compound & system & theory & remark & result \\
\hline
Si–N bond-breaking reaction of Si(NH$_{2}$)F$_{2}$-N(SiH$_{3}$)$_{2}$ (a cluster representing silicon nitride) with F⁻ and NH$_{4}$⁺ in water & 3 additional explicit water molecules, 1 M preassociated etchant, associative pathway & LC-ωPBE-D3(BJ)/SMD//B3LYP-D4 & this method missed its lab check; probably overstates the barrier, as another protonated group would leave first; counts from a minimum that may not be reached; ωB97M-V's Si-N barriers are far below those from measured etch rates & maximum Gibbs energy rise from the reactants or any on- or off-path minimum to a later transition state at 25 °C 48.7 kJ/mol; log10(k$_{Eyring}$/s⁻¹) per bond at 25 °C with 1 mol/L pre-associated etchant 4.3 \\
Si-N cleavage reaction in silicon nitride wet etching by aqueous OH⁻ (model cluster Si(NH$_{2}$)$_{3}$-NH$_{2}$) & with 1 more explicit water and 1 M etchant, adduct-forming associative path & DLPNO-CCSD(T)/CBS//B3LYP-D4 plus ωB97M-V/SMD solvation & this method missed its lab check; with so few waters the barrier may be far off; ωB97M-V's Si-N barriers are far below those from measured etch rates & ΔG‡ at 25 °C (maximum rise in G from the reactants or any prior minimum) 63.1 kJ/mol; log10 of the pseudo-first-order Eyring rate constant per bond in s⁻¹ at 25 °C and 1 mol/L etchant 1.7 \\
aqueous-phase water attack that cleaves the Si-O bond of a low-k carbon-doped oxide model (the Si(CH$_{3}$)F$_{2}$-OSiH$_{3}$ cluster) & associative route in pure H₂O, 3 explicit waters in addition to the reactants & r2SCAN-D4/SMD//B3LYP-D4 & this method missed its lab check & ΔG‡ at 25 °C (maximum rise in G from the reactants or any prior minimum) 60.4 kJ/mol; decadic logarithm of the Eyring–Polanyi rate per bond in s⁻¹ at 25 °C in neat water 2.2 \\
the aqueous cleavage of the In-O bond of In(OH)F(H2O)-OIn(OH)2(H2O) (a cluster model of In2O3) by H2O2 (keeping its O-O bond) & 3 further explicit waters, etchant at 1 mol/L, an alternative to the lowest path found, a path on which the metal first binds the new group & ωB97M-V/C-PCM//B3LYP-D4 & this method missed its lab check; the metal has fewer neighbors than in many solids, so may react far more easily than its film; the metal may hold too few waters; ωB97M-V's barriers on metals are below measured ones; forms with a further bridge, which can be much lower, were left out & ΔG‡ at 25 °C (maximum rise in G from the reactants or any prior minimum) 45.8 kJ/mol \\
aqueous cleavage of the Ge-F bond of Ge(OH)3-F by F⁻ & associative pathway, 3 additional explicit waters, etchant concentration 1 mol/L & DLPNO-CCSD(T)/CBS//B3LYP-D4 plus ωB97M-V/SMD solvation & this method missed its lab check & ΔG‡ at 25 °C (maximum rise in G from the reactants or any prior minimum) 30.7 kJ/mol; log10 of the pseudo-first-order Eyring rate constant per bond in s⁻¹ at 25 °C and 1 mol/L etchant 7.4 \\
Ge–Si bond-breaking reaction in the etching of SiGe by aqueous HF$_{2}$⁻ with NH$_{4}$⁺, modeled by the GeH(SiH$_{3}$)(OH)-SiH$_{3}$ cluster & 3 additional explicit water molecules, 1 M preassociated etchant, direct pathway without adduct formation & PBE0-D3(BJ)/SMD//B3LYP-D4 & this method missed its lab check; ωB97M-V's barriers for Ge and SiGe are far above those from measured etch rates & ΔG‡ at 25 °C (maximum rise in G from the reactants or any prior minimum) 141.9 kJ/mol; log10(k$_{Eyring}$/s⁻¹) per bond at 25 °C with 1 mol/L pre-associated etchant -12.1 \\
Ga–N bond breaking in Ga(NH$_{2}$)$_{2}$(NH$_{3}$)-NHGa(NH$_{2}$)$_{2}$(NH$_{3}$) (GaN model cluster) by H$_{2}$O$_{2}$(aq) with its O–O bond retained & 3 additional explicit water molecules, 1 M etchant, pathway in which the metal first binds the incoming group & LC-ωPBE-D3(BJ)/SMD//B3LYP-D4 & this method missed its lab check; the metal has fewer neighbors than in many solids, so may react far more easily than its film; the metal may hold too few waters; ωB97M-V's barriers on metals are below measured ones; forms with a further bridge, which can be much lower, were left out & ΔG‡ at 25 °C (maximum rise in G from the reactants or any prior minimum) 42.6 kJ/mol; log10 of the pseudo-first-order Eyring rate constant per bond in s⁻¹ at 25 °C and 1 mol/L etchant 5.3 \\
aqueous cleavage of the Si-P bond in SiF$_{3}$-PH$_{2}$ (cluster model of phosphorus-doped silicon) by HF$_{2}$⁻ & microsolvated by 3 extra waters, 1 mol/L etchant, associative route, not the most favorable path found & PBE0-D3(BJ)/SMD//B3LYP-D4 & this method missed its lab check; rough, as a constrained structure stands in for a saddle & ΔG‡ at 25 °C (maximum rise in G from the reactants or any prior minimum) 39.9 kJ/mol \\
the aqueous oxidation of the Si-Si bond of SiH(NH2)2-SiH3 (a cluster model of silicon-rich nitride) by H2O2 & 3 further explicit waters, etchant at 1 mol/L, multistep oxidation & r2SCAN-D4/SMD//B3LYP-D4 & this method missed its lab check; rough, as its top isn't a saddle & ΔG‡ at 25 °C (maximum rise in G from the reactants or any prior minimum) 47.6 kJ/mol; log10 of the pseudo-first-order Eyring rate constant per bond in s⁻¹ at 25 °C and 1 mol/L etchant 4.4 \\
the aqueous cleavage of the Si-N bond of Si(NH2)3-NHSi(CH3)3 (a cluster model of SiCN) by water (helped by H3PO4) & 3 further explicit waters, etchant at 1 mol/L, an alternative to the lowest path found, associative path & r2SCAN-D4/SMD//B3LYP-D4 & this method missed its lab check; rough, as a constrained structure stands in for a saddle; ωB97M-V's Si-N barriers are far below those from measured etch rates & ΔG‡ at 25 °C (maximum rise in G from the reactants or any prior minimum) 42.7 kJ/mol \\
aqueous-phase H$_{3}$PO$_{4}$ attack that cleaves the Sn–O bond of the Sn-silicate model cluster SnF$_{3}$-OSi(OH)$_{3}$ & 3 additional explicit water molecules, 1 M etchant, pathway in which the metal first binds the incoming group & r2SCAN-D4/SMD//B3LYP-D4 & this method missed its lab check; the metal has fewer neighbors than in many solids, so may react far more easily than its film; the metal may hold too few waters; ωB97M-V's barriers on metals are below measured ones; forms with a further bridge, which can be much lower, were left out & ΔG‡ at 25 °C (maximum rise in G from the reactants or any prior minimum) 58.4 kJ/mol; log10 of the pseudo-first-order Eyring rate constant per bond in s⁻¹ at 25 °C and 1 mol/L etchant 2.6 \\
oxidation of the Ge-Ge bond of cluster-model SiGe, Ge(SiH$_{3}$)$_{2}$(OH)-GeH$_{3}$, by peracetic acid (PAA) in water & 3 additional explicit water molecules, 1 M etchant, single-step oxidation & r2SCAN-D4/SMD//B3LYP-D4 & this method missed its lab check; another saddle is lower in this method; ωB97M-V's barriers for Ge and SiGe are far above those from measured etch rates & ΔG‡ at 25 °C (maximum rise in G from the reactants or any prior minimum) 83.0 kJ/mol; log10 of the pseudo-first-order Eyring rate constant per bond in s⁻¹ at 25 °C and 1 mol/L etchant -1.7 \\
cleavage of the Ge–Ge bond in the Ge cluster model Ge(OH)$_{2}$F-GeH$_{3}$ by aqueous OH⁻ & associative pathway, 3 additional explicit waters, etchant concentration 1 mol/L & LC-ωPBE-D3(BJ)/SMD//B3LYP-D4 & this method missed its lab check; ωB97M-V's barriers for Ge and SiGe are far above those from measured etch rates & ΔG‡ at 25 °C (maximum rise in G from the reactants or any prior minimum) 102.0 kJ/mol; log10 of the pseudo-first-order Eyring rate constant per bond in s⁻¹ at 25 °C and 1 mol/L etchant -5.1 \\
cleavage of the Si–Si bond in the Si cluster model Si(SiH$_{3}$)(OH)$_{2}$-SiH$_{3}$ by aqueous OH⁻ & associative pathway, 6 additional explicit waters, etchant concentration 1 mol/L & r2SCAN-D4/SMD//B3LYP-D4 & this method missed its lab check & ΔG‡ at 25 °C (maximum rise in G from the reactants or any prior minimum) 56.7 kJ/mol; log10 of the pseudo-first-order Eyring rate constant per bond in s⁻¹ at 25 °C and 1 mol/L etchant 2.9 \\
HF$_{2}$⁻-induced splitting of Si(OH)$_{2}$F-OSi(OH)$_{3}$ (SiO$_{2}$ model cluster) at its Si–O bond under aqueous conditions & associative pathway, 3 additional explicit waters, etchant concentration 1 mol/L & ωB97M-V/SMD//B3LYP-D4 & this method missed its lab check & ΔG‡ at 25 °C (maximum rise in G from the reactants or any prior minimum) 40.3 kJ/mol; log10 of the pseudo-first-order Eyring rate constant per bond in s⁻¹ at 25 °C and 1 mol/L etchant 5.7 \\
combined attack of H$_{3}$PO$_{4}$(aq) and H$_{3}$O⁺(aq) that cleaves the Si–N bond in silicon nitride modeled as the cluster Si(OH)F$_{2}$-NHSiH$_{3}$ & 3 additional explicit water molecules, 1 M preassociated etchant, alternative associative pathway, not the lowest path found & r2SCAN-D4/SMD//B3LYP-D4 & this method missed its lab check; rough, as a constrained structure stands in for a saddle; ωB97M-V's Si-N barriers are far below those from measured etch rates & ΔG‡ at 25 °C (maximum rise in G from the reactants or any prior minimum) 51.4 kJ/mol \\
HF$_{2}$⁻-induced splitting of Si(OSiH$_{3}$)F$_{2}$-OSiH$_{3}$ (SiO$_{2}$ model cluster) at its Si–O bond under aqueous conditions & associative pathway, 2 additional explicit waters, etchant concentration 1 mol/L & ωB97M-V/C-PCM//B3LYP-D4 & this method missed its lab check & ΔG‡ at 25 °C (maximum rise in G from the reactants or any prior minimum) 33.7 kJ/mol; log10 of the pseudo-first-order Eyring rate constant per bond in s⁻¹ at 25 °C and 1 mol/L etchant 6.9 \\
the aqueous cleavage of the Al-Sb bond of AlCl2(H2O)-SbH2 (a cluster model of AlSb) by HBr & 3 further explicit waters, etchant at 1 mol/L, its parts already together, direct path with no adduct & LC-ωPBE-D3(BJ)/SMD//B3LYP-D4 & this method missed its lab check; the metal has fewer neighbors than in many solids, so may react far more easily than its film; the metal may hold too few waters; ωB97M-V's barriers on metals are below measured ones & ΔG‡ at 25 °C (maximum rise in G from the reactants or any prior minimum) 47.6 kJ/mol; log10(k$_{Eyring}$/s⁻¹) per bond at 25 °C with 1 mol/L pre-associated etchant 4.5 \\
hydrolytic Si–Si scission of SiF$_{3}$-Si(GeH$_{3}$)$_{3}$, a cluster model for SiGe, in water & associative route in pure H₂O, 3 explicit waters in addition to the reactants & r2SCAN-D4/SMD//B3LYP-D4 & this method missed its lab check & ΔG‡ at 25 °C (maximum rise in G from the reactants or any prior minimum) 69.7 kJ/mol; decadic logarithm of the Eyring–Polanyi rate per bond in s⁻¹ at 25 °C in neat water 0.6 \\
Si-O hydrolysis of SiF$_{3}$-OHf(OH)$_{3}$ (Hf silicate cluster) aided by H$_{3}$PO$_{4}$(aq) & associative pathway, 3 additional explicit waters, etchant concentration 1 mol/L & r2SCAN-D4/SMD//B3LYP-D4 & this method missed its lab check; the metal has fewer neighbors than in many solids, so may react far more easily than its film; the metal may hold too few waters; forms with a further bridge, which can be much lower, were left out & maximum Gibbs energy rise from the reactants or any on- or off-path minimum to a later transition state at 25 °C 46.9 kJ/mol; log10 of the pseudo-first-order Eyring rate constant per bond in s⁻¹ at 25 °C and 1 mol/L etchant 4.6 \\
HF$_{2}$⁻-induced splitting of Sn(OH)$_{2}$F-OSn(OH)$_{3}$ (SnO$_{2}$ model cluster) at its Sn–O bond under aqueous conditions & 3 additional explicit water molecules, 1 M etchant, pathway in which the metal first binds the incoming group & ωB97M-V/SMD//B3LYP-D4 & this method missed its lab check; the metal has fewer neighbors than in many solids, so may react far more easily than its film; the metal may hold too few waters; ωB97M-V's barriers on metals are below measured ones; forms with a further bridge, which can be much lower, were left out & ΔG‡ at 25 °C (maximum rise in G from the reactants or any prior minimum) 77.5 kJ/mol; log10 of the pseudo-first-order Eyring rate constant per bond in s⁻¹ at 25 °C and 1 mol/L etchant -0.8 \\
Hf-O hydrolysis step in acidic wet etching of HfO$_{2}$ (modeled by the Hf(OH)F$_{2}$-OHf(OH)$_{3}$ cluster) with aqueous H$_{3}$O⁺ & with 3 extra water molecules treated explicitly, 1 mol L⁻¹ etchant, via hydrolysis & ωB97M-V/SMD//B3LYP-D4 & this method missed its lab check; the metal has fewer neighbors than in many solids, so may react far more easily than its film; the metal may hold too few waters; ωB97M-V's barriers on metals are below measured ones; forms with a further bridge, which can be much lower, were left out & ΔG‡ at 25 °C (maximum rise in G from the reactants or any prior minimum) 69.7 kJ/mol; log10 of the pseudo-first-order Eyring rate constant per bond in s⁻¹ at 25 °C and 1 mol/L etchant 0.6 \\
the aqueous cleavage of the Si-N bond of SiF3-NHCH3 (a cluster model of SiCN) by water (helped by H3PO4) & 3 further explicit waters, etchant at 1 mol/L, associative path & LC-ωPBE-D3(BJ)/SMD//B3LYP-D4 & this method missed its lab check; ωB97M-V's Si-N barriers are far below those from measured etch rates & ΔG‡ at 25 °C (maximum rise in G from the reactants or any prior minimum) 67.2 kJ/mol; log10 of the pseudo-first-order Eyring rate constant per bond in s⁻¹ at 25 °C and 1 mol/L etchant 1.0 \\
oxidation of the Si-H bond of SiH-H on an edge of an H-saturated ten-atom Si cage, a cluster model of the (100) silicon face, by H$_{2}$O$_{2}$ in aqueous HF & 3 extra explicit H2O, preassociated etchant at 1 mol/L, concerted oxidation & LC-ωPBE-D3(BJ)/SMD//B3LYP-D4 & this method missed its lab check & ΔG‡ at 25 °C (maximum rise in G from the reactants or any prior minimum) 157.1 kJ/mol; log10(k$_{Eyring}$/s⁻¹) per bond at 25 °C with 1 mol/L pre-associated etchant -14.7 \\